Computed values

formula, space group, method, result
CaLa4S5, I4/m, r2SCAN+rVV10, imaginary dielectric function ε_2 (interband only) at 3 eV 1.8; imaginary dielectric function ε_2 (interband only) at 5 eV 3.5
Fe5Ir6W, Immm, r2SCAN meta-GGA, computed E_g^SOC 0.00 eV
BCa2Ge2Ir2, C2/m, r2SCAN meta-GGA, reflectance at 450 nm 41 %; reflectance at 550 nm 40 %; reflectance at 633 nm 38 %; reflectance at 650 nm 38 %
Pt2ScZr, Cmcm, r2SCAN meta-GGA, electronic DOS at the Fermi energy 0.53 per eV per atom
AsS2Sc6Se3, C2/m, r2SCAN meta-GGA, magnitude of e²qQ/h at the S site 0.197 MHz; highest-frequency S NQR line 0.107 MHz
Bi3La3Y, P213, r2SCAN+rVV10, Y local moment 0.32 μB; Bi local moment -0.03 μB
AsCTiV, P-3m1, r2SCAN meta-GGA, nearest-neighbour V–C distance 2.09 Å; nearest-neighbour Ti–C distance 2.15 Å; nearest-neighbour V–As distance 2.52 Å
Al7Ni5Y, Imm2, r2SCAN meta-GGA, nearest-neighbour Ni–Al distance 2.42 Å; NN Al–Al separation 2.64 Å; nearest-neighbour Y–Al distance 2.84 Å
Cl8Co2RbSc, C2/m, r2SCAN+U+rVV10, computed minimum vertical gap between the valence and conduction bands 3.17 eV
AuHfPd, P4/nmm, r2SCAN meta-GGA, nearest-neighbour Hf–Pd distance 2.80 Å; nearest-neighbour Pd–Au distance 2.82 Å
AuCa4Rh, C2/c, r2SCAN meta-GGA, unscreened Drude plasma frequency ħω_p 2.74 eV; minimum unscreened plasma energy over polarizations 2.51 eV; lowest plasmon energy 9.53 eV; −ε_1/ε_2 at 633 nm 0.64; α_s (opaque sample) 39 %; daylight transmission at 10 nm thickness 42 %
GaIMgO6, P-31c, r2SCAN meta-GGA, density of states effective mass for electrons 0.45 mₑ; electron effective density of states (Nc) at 300 K 7.6e+18 cm^-3; energy distance from the lowest conduction band to the next 0.89 eV; m_h 7.7 mₑ; m_dh* 15 mₑ; N_v at 300 K 1.4e+21 cm^-3
CoCu2F9K3, P4/mmm, r2SCAN+U, average K Bader charge 0.90 e; average Cu Bader charge 1.45 e; average Co Bader charge 1.55 e; average F Bader charge -0.79 e
C2CuSnZr4, P-6m2, r2SCAN meta-GGA, zirconium 4d occupation number per atom 3.0; Zr 4d-band center vs. E_F (occupied states) -2.63 eV; copper 3d occupation number per atom 9.7; Cu 3d-band center vs. E_F (occupied states) -3.33 eV; tin 5s occupation number per atom 1.4; Sn 5s-band center vs. E_F (occupied states) -7.57 eV
BaNi2Zn9, I41/amd, r2SCAN meta-GGA, real part of the relative permittivity at 633 nm -5.3; imaginary part of the dielectric function at 633 nm 23
Rb2KWO3F3, Fmm2, r2SCAN meta-GGA, a-axis hole effective mass 4.0 mₑ; hole effective mass along c 4.3 mₑ